{"formula": "B19 TiPd", "sg": "Pmma", "xc": "PET-OMat-S (machine-learned potential)", "E_form [eV/atom]": -0.55}
{"formula": "ordered IrIn0.5Ga0.5", "sg": "P4/mmm", "xc": "vdW-DF-cx", "E_form [eV/atom]": -0.22}
{"formula": "CuAl2Se4", "sg": "I-42m", "xc": "DFT-r2SCAN", "E_form [eV/atom]": -0.75}
{"formula": "Hf2Zr2S3Se5", "sg": "P3m1", "xc": "DFT (LDA)", "remark": "doubtful: it includes the strain energy of another functional's geometry", "E_form [eV/atom]": -1.46}
{"formula": "MgScZnPt", "sg": "P4mm", "xc": "rSCAN", "E_form [eV/atom]": -0.71}
{"formula": "AuAg", "sg": "Pmmn", "xc": "PET-OMat-S (machine-learned potential)", "E_form [eV/atom]": -0.05, "measured": "Ag0.5Au0.5 (alloy, Fm-3m): formation enthalpy = -0.0412 eV/atom (solid solution)"}
{"formula": "La2NiPd", "sg": "P4/mmm", "xc": "DFT-HSE06", "remark": "doubtful: it includes the strain energy of another functional's geometry", "E_form [eV/atom]": -0.54}
{"formula": "BaAuAs2", "sg": "Cmcm", "xc": "SevenNet-l3i5 (machine-learned potential)", "E_form [eV/atom]": -0.68}